Calculated properties

| Formula | Space group | Case | Method | Result | experiment |
|---|---|---|---|---|---|
| NaPd6O8 | Pm-3 | - | r2SCAN meta-GGA | E_f -0.69 eV/atom | - |
| Cu₁₂AsSe₃S₂ | P1̄ | - | DFT (PBEsol) | mass density 6.86 g/cm^3; energy above the lowest-energy combination of other phases 44 meV atom⁻¹; electronic density of states at the Fermi level N(EF) 0.34 per eV per atom | - |
| Na₁₁AgBiNb₃O₁₆ | Cm | - | r²SCANh | computed band gap 2.61 eV | - |
| SrLaInSeS₃ | Pnma | - | HSE06 hybrid DFT | computed band gap 2.42 eV | - |
| Zn₃Ga₁₀As₄Te₁₂ | P4̄3n | - | r²SCAN+rVV10 | shear modulus of elasticity 29 GPa; Young's modulus E 71 GPa | - |
| MgS | P6₃/mmc | - | r2SCAN meta-GGA | mass density 2.22 g/cm^3; energy above the lowest-energy combination of other phases 48 meV atom⁻¹; cohesive energy 3.96 eV/atom | MgS (Fm-3m): cohesive energy = 185 kcal/mol (298 K); MgS (cubic, Fm-3m): density = 2.68 g/cm³ (theoretical density) |
| KTaO3 | Pm-3m | - | a fit to the RPA's screening (on r²SCAN's bands) | screening wavenumber 1.40 Å⁻¹ | - |
| Ir9O | Pmmn | (001) surface, slab: large | r2SCAN meta-GGA | hydrogen adsorption energy calculated with the r²SCAN functional -1.03 eV; CH₃ adsorption energy using the regularized-restored SCAN (r²SCAN) functional 0.03 eV; r²SCAN adsorption energy difference ΔE_H − ΔE_CH₃ -1.06 eV | - |
| Sr₆ZrO₈ | Fm3̄m | - | r2SCAN meta-GGA | shear modulus of elasticity 59 GPa; Young's modulus E 145 GPa | - |
| Al₇TiV₇BO₂₈ | P1 | - | HSE06 hybrid DFT | E_f -2.78 eV/atom | - |
| MnSi₂ | Fddd | - | r2SCAN meta-GGA | mass density 5.29 g/cm^3; cohesive energy 4.30 eV/atom; electronic density of states at the Fermi level N(EF) 0.142 per eV per atom | MnSi2 (phase not stated): density = 5.24 g/cm³ (286 K) |
| Mg₃In₂AlP₃Se₂S | Pmn2₁ | - | HSE06 hybrid DFT | computed band gap 2.43 eV | - |
| AgInOF2 | Pnma | - | HSE06 hybrid DFT | computed band gap 1.80 eV | - |
| Na₂BiSbO₆ | R3 | - | HSE06 hybrid DFT | computed minimum direct energy gap 3.41 eV; computed energy gap including spin-orbit interaction 3.33 eV; mass density 5.73 g/cm^3; energy above the lowest-energy combination of other phases 3 meV atom⁻¹ | - |
| LaTa₂Ru₃ | P6/mmm | - | r2SCAN meta-GGA | average volume per atom 19.2 Å³ per atom | - |
| CdPd₂Te₆ | R3̄ | scheme: MBD-FI, parts: layers | HSE06 without dispersion (on r²SCAN+rVV10's structures) | E_exf (HSE06, no dispersion) 19.1 meV/Å² | - |
| NbSbO₅ | P1̄ | F substitutional on O | the study of a defect in HSE06 (with r²SCAN's lattice and size correction) | HSE06 dopant donor ionization energy EC − ED 0.61 eV; HSE06 defect acceptor level above the VBM 3.63 eV; deepest defect level from the nearest band edge (HSE06) 0.61 eV | - |
| Li7TaO6 | R3 | - | DD-r²SCANH with spin-orbit coupling | computed band gap 7.71 eV | - |
| AcIr2Si2 | P21/c | (001) surface | r2SCAN meta-GGA | vacuum work function 2.68 eV | - |
| ordered Hg₀.₂₅Cd₀.₇₅Te | I4̄2m | - | r²SCAN+rVV10 | mass density 6.28 g/cm^3; energy above the lowest-energy combination of other phases 3 meV atom⁻¹; cohesive energy 2.27 eV/atom | - |
| AgCuSe | C2/m | - | r2SCAN meta-GGA | E_f -0.10 eV/atom | - |
| CaLa₂Co | Pnma | - | r2SCAN meta-GGA | average volume per atom 31.0 Å³ per atom | - |
| AgTaS3 | Cmcm | - | HSE06 hybrid DFT | computed minimum direct energy gap 0.81 eV | - |
| β-MgMoO4 | C2/m | (110) surface | r2SCAN meta-GGA | VBM depth below vacuum 7.16 eV | - |
| Ni₇PdSi₈ (011) | P1̄ | spin polarization neglected | r2SCAN meta-GGA | surface formation energy 1.78 J/m^2 | - |
| CaYGaGeO₆ | Pm | - | r2SCAN meta-GGA | magnetic moment 0.00 μB per atom | - |
| CaPdCu₄ (331) | F4̄3m | - | r2SCAN meta-GGA | surface formation energy 1.39 J/m^2 | - |
| BaIr4Bi12 | Im-3 | (301) surface | r²SCAN+rVV10 | surface formation energy 0.97 J/m^2 | - |
| HfSiAs | Pnma | - | r2SCAN meta-GGA | shear modulus of elasticity 71 GPa; Young's modulus E 181 GPa | - |
| TlAg₁₆Ga₇B₈O₃₂ | I4̄ | - | r²SCANh | computed energy gap including spin-orbit interaction 1.22 eV; mass density 6.89 g/cm^3; energy above the lowest-energy combination of other phases 80 meV atom⁻¹ | - |
| CdBeS₂ | P4₁2₁2 | - | r²SCAN+rVV10 | average volume per atom 19.6 Å³ per atom | - |
| MgRuP | Pnma | - | HSE06 hybrid DFT | computed band gap 0.00 eV | - |